Calculated properties

amorphous phase of InGaZnO₄ (270 K/ps quench), Ga atom (bonded to 4 O; 3.69 Å from the defect) at an O vacancy holding one H (charge +1; as H on metal; the missing O was bonded to 2 In and 1 Ga; nearest metals Ga at 1.9 Å, In at 2.1 Å, In at 2.5 Å, Ga at 3.5 Å and In at 3.5 Å) by HSE06 on r²SCAN geometries (remark: such values missed their lab check; a learned potential made the glass) → quadrupole coupling C_Q of ⁷¹Ga 31.5 MHz